Simulation summary

* monoclinic ZrO2, space group P21/c, doped with scandium (12.5% of cation sites) and containing 3.12% compensating oxygen vacancies, epitaxially strained to the (001) plane of the polar phase at -2% biaxial strain, in its own lowest-energy orientation, single Zr28Sc4O62 SQS: r2SCAN+rVV10 calculated density 5.703 g/cm³, effective infrared-active mode frequency 370 cm⁻¹
* gas-phase protolysis WH2Cp2 + CH3CH2OH → WH(CH3CH2O)Cp2 + H2: transition-state theory with Eckart tunneling on PBE0-D3(BJ)//ωB97X-D3(BJ) (remark: the same calculation in ωB97M-V missed its lab check on rates) log10 of the high-pressure-limit rate constant (cm³ molecule⁻¹ s⁻¹) at 100 °C -45.0, log10 of the high-pressure-limit rate constant (cm³ molecule⁻¹ s⁻¹) at 200 °C -38.7, log10 of the high-pressure-limit rate constant (cm³ molecule⁻¹ s⁻¹) at 300 °C -34.5, log10 of the high-pressure-limit rate constant (cm³ molecule⁻¹ s⁻¹) at 400 °C -31.5